Computed values

gas-phase ion-pair formation e⁻ + AlMe(SH) → Al(SH)⁺ + CH3⁻ + e⁻
functional: B2GP-PLYP-D3(BJ)//ωB97X-D3(BJ)
remark: not checked against measurements
minimum energy thermochemically required for the reaction at 0 K: 10.19 eV

an O vacancy in amorphous InGaZnO4, 168-atom sample no. 7
functional: HSE06 + transition-state theory with r²SCAN prefactors
remark: a learned potential made the glass; not checked against measurements; corrected for the glass's own relaxation
log D (base 10, D in cm²/s) for the +2 charge state at 100 °C: -20.5
log D (base 10, D in cm²/s) for the +2 charge state at 200 °C: -16.3
log D (base 10, D in cm²/s) for the +2 charge state at 300 °C: -13.5
log D (base 10, D in cm²/s) for the +2 charge state at 400 °C: -11.6

(2×1)-reconstructed Si(100) surface with one Si–OH and one Si–H per dimer, all Si–OH on the same side of the row, O atom (in C2HF3O2; bonded to C, and to Si of the surface) of reacted CF3COOH (inserted into a surface Si-Si bond), coverage 0.85 per nm²
functional: PBEsol ΔSCF on r²SCAN+rVV10 geometries
remark: other products may be lower
E_B(O 1s) (adsorbate-free surface E_vac = 0, calibrated to one experimental line): 536.59 eV

atomic I adsorbed on Si/Ti-terminated C54-TiSi2(131) (axes a < b < c)
functional: RPBE//rev-vdW-DF2
remark: the same calculation in rev-vdW-DF2 missed its lab check
energy of adsorption (negative = exothermic): -2.70 eV
formation energy (reference species: HI(g), H2(g)): -1.66 eV